ScZr2TaO [P4/mmm] by DFT (r2SCAN) → 2p orbital population per O atom (occupied states) 4.9, band center ε_2p − EF of occupied O states -6.90 eV
triclinic Al3 Fe2 H2 K1 O12 Si2 [No. 1] by r2SCAN+U → 3p orbital population per K atom (occupied states) 6.0, occupied K 3p band center relative to the valence band maximum -12.83 eV, 3d orbital population per Fe atom (occupied states) 6.2, occupied Fe 3d band center relative to the valence band maximum -3.14 eV, 3p orbital population per Al atom (occupied states) 0.7, occupied Al 3p band center relative to the valence band maximum -5.60 eV
rhombohedral Co2 Fe1 Zr1 [No. 166] by DFT (r2SCAN) → 4d orbital population per Zr atom (occupied states) 3.2, band center ε_4d − EF of occupied Zr states -2.57 eV, 3d orbital population per Fe atom (occupied states) 6.7, band center ε_3d − EF of occupied Fe states -3.05 eV, 3d orbital population per Co atom (occupied states) 7.8, band center ε_3d − EF of occupied Co states -2.54 eV
monoclinic Se6 Sn3 Te1 [No. 11] by r2SCAN+rVV10 → 5s orbital population per Sn atom (occupied states) 1.7, band center ε_5s − EF of occupied Sn states -6.47 eV, 5p orbital population per Sn atom (occupied states) 1.9, 5s orbital population per Te atom (occupied states) 1.9, band center ε_5s − EF of occupied Te states -12.25 eV, 5p orbital population per Te atom (occupied states) 3.3
monoclinic Mn1 Pu2 Se6 Tl3 [No. 12] by r2SCAN+rVV10 → 5f orbital population per Pu atom (occupied states) 5.2, band center ε_5f − EF of occupied Pu states -1.32 eV, 4p orbital population per Se atom (occupied states) 4.5, band center ε_4p − EF of occupied Se states -2.64 eV
orthorhombic ordered Mg1.5Zn2.5Ga3 [No. 59] by DFT (r2SCAN) → 3d orbital population per Zn atom (occupied states) 9.9, band center ε_3d − EF of occupied Zn states -7.88 eV, 4s orbital population per Ga atom (occupied states) 1.4, band center ε_4s − EF of occupied Ga states -6.52 eV, 4p orbital population per Ga atom (occupied states) 3.0, band center ε_4p − EF of occupied Ga states -3.63 eV
orthorhombic Al1 Sr1 [No. 59] by DFT (r2SCAN) → 3p orbital population per Al atom (occupied states) 2.8, band center ε_3p − EF of occupied Al states -2.01 eV
monoclinic Ba1 Dy1 Fe4 O7 [No. 4] by r2SCAN+U → 2p orbital population per O atom (occupied states) 5.2, occupied O 2p band center relative to the valence band maximum -3.90 eV